First-principles data

Within Eliashberg theory (on r2SCAN's linear response, with PBEsol's spin-orbit correction), CsHg3Bi [Cmcm, orthorhombic] is found to have a Sommerfeld constant from r2SCAN with any spin-orbit coupling correction included of 5.53 mJ/(mol K²), a superconducting transition temperature from anisotropic Eliashberg theory in r2SCAN, including any correction for spin-orbit coupling of 1.6 K, an electron-phonon interaction constant λ of 0.79, a superconducting transition temperature from isotropic Eliashberg theory of 1.6 K, a r2SCAN London penetration depth λ_L in the clean limit, including any SOC correction of 162 nm and a coherence length ξ of the defect-free superconductor from r2SCAN, with any correction for spin-orbit interaction of 173 nm. Ti4Al5 [I4/mmm, tetragonal] was studied in r2SCAN with the coupling to phonons, where its Sommerfeld constant from r2SCAN with any spin-orbit coupling correction included equals 24.81 mJ/(mol K²). Within Eliashberg theory (on r2SCAN's linear response, with PBEsol's spin-orbit correction), TiW3 [Fm-3m, cubic] is found to have a Sommerfeld constant from r2SCAN with any spin-orbit coupling correction included of 10.48 mJ/(mol K²), a superconducting transition temperature from anisotropic Eliashberg theory in r2SCAN, including any correction for spin-orbit coupling of 0.2 K, an electron-phonon interaction constant λ of 0.37, a superconducting transition temperature from isotropic Eliashberg theory of 0.2 K, a r2SCAN London penetration depth λ_L in the clean limit, including any SOC correction of 32 nm and a coherence length ξ of the defect-free superconductor from r2SCAN, with any correction for spin-orbit interaction of 3858 nm. Within r2SCAN with the coupling to phonons, La2Rh4Zn3 [Cmce, orthorhombic] is found to have a Sommerfeld constant from r2SCAN with any spin-orbit coupling correction included of 12.97 mJ/(mol K²). Within Eliashberg theory (on r2SCAN's linear response, with PBEsol's spin-orbit correction), Hf3Al4C6 [R-3m, rhombohedral] is found to have a Sommerfeld constant from r2SCAN with any spin-orbit coupling correction included of 5.59 mJ/(mol K²), a superconducting transition temperature from anisotropic Eliashberg theory in r2SCAN, including any correction for spin-orbit coupling of 0.0 K, an electron-phonon interaction constant λ of 0.22, an isotropic Eliashberg T_c (r2SCAN, SOC-corrected where applicable) of 0.0 K, a λ⟨ω²⟩ (r2SCAN, with any SOC correction) of 662 meV² and an electron-phonon-coupling-weighted log-average phonon energy of 37.8 meV. Within r2SCAN with the coupling to phonons, YZr3Al8 [P3m1, trigonal] (spin-orbit: if heavy) is found to have a Sommerfeld constant from r2SCAN with any spin-orbit coupling correction included of 13.59 mJ/(mol K²). Within r2SCAN with the coupling to phonons, ScZrN [P-6m2, hexagonal] is found to have a Sommerfeld constant from r2SCAN with any spin-orbit coupling correction included of 2.76 mJ/(mol K²). MnP-type palladium monogermanide [Pnma, orthorhombic] was studied in r2SCAN with the coupling to phonons, where its Sommerfeld constant from r2SCAN with any spin-orbit coupling correction included equals 1.59 mJ/(mol K²). Within Eliashberg theory (on r2SCAN's linear response, with PBEsol's spin-orbit correction), Sc3Sb2Se [Immm, orthorhombic] is found to have a Sommerfeld constant from r2SCAN with any spin-orbit coupling correction included of 6.28 mJ/(mol K²), a superconducting transition temperature from anisotropic Eliashberg theory in r2SCAN, including any correction for spin-orbit coupling of 0.0 K, an electron-phonon interaction constant λ of 0.23, an isotropic Eliashberg T_c (r2SCAN, SOC-corrected where applicable) of 0.0 K, a λ⟨ω²⟩ (r2SCAN, with any SOC correction) of 99 meV² and an electron-phonon-coupling-weighted log-average phonon energy of 18.2 meV. Within r2SCAN with the coupling to phonons, Sr2RhGa [R3m, rhombohedral] is found to have a Sommerfeld constant from r2SCAN with any spin-orbit coupling correction included of 7.77 mJ/(mol K²). Sc2Ni2Zn [Immm, orthorhombic] was studied in r2SCAN with the coupling to phonons, where its Sommerfeld constant from r2SCAN with any spin-orbit coupling correction included equals 9.26 mJ/(mol K²). HfTi2N [Cmmm, orthorhombic] was studied in Eliashberg theory (on r2SCAN's linear response, with PBEsol's spin-orbit correction), where its Sommerfeld constant from r2SCAN with any spin-orbit coupling correction included equals 4.58 mJ/(mol K²), its superconducting transition temperature from anisotropic Eliashberg theory in r2SCAN, including any correction for spin-orbit coupling equals 0.0 K, its electron-phonon interaction constant λ equals 0.24, its superconducting transition temperature from isotropic Eliashberg theory equals 0.0 K, its λ⟨ω²⟩ (r2SCAN, with any SOC correction) equals 318 meV² and its ω_log (r2SCAN, with any SOC correction) equals 26.4 meV.